Q: What does GGA-PBEsol give for fergusonite LaNbO4 (shear strain of +0.75% between the [100] and [010] directions) (remark: doubtful)?
A: The conduction-band effective mass is 1.22 m_e.

Q: What does GGA-PBEsol give for monoclinic Cs2InSb in P21/m (uniaxial [010] strain of -0.5%) (remark: doubtful: the gap is so narrow that the bands may be inverted)?
A: The conduction-band effective mass is 0.53 m_e.

Q: What does r²SCAN+D3(BJ)-ATM give for orthorhombic C3H20N4O10 in Fmm2?
A: The conduction-band effective mass is 0.63 m_e.

Q: What does GGA-PBEsol give for rhombohedral ordered In0.5Al0.5Sb in R3m?
A: The conduction-band effective mass is 0.03 m_e.